{"compound": "InGaZnO4 in the amorphous state", "system": "Zn atom (bonded to 4 O; 2.43 Å from the defect) at interstitial H (charge +1; as a hydroxyl; nearest metals Ga at 2.4 Å, Zn at 2.4 Å, Zn at 2.5 Å, Zn at 2.8 Å and Ga at 2.9 Å)", "method": "HSE06 on r²SCAN geometries", "remark": "such values missed their lab check; a learned potential made the glass", "C_Q (e²qQ/h) of ⁶⁷Zn [MHz]": -23.9}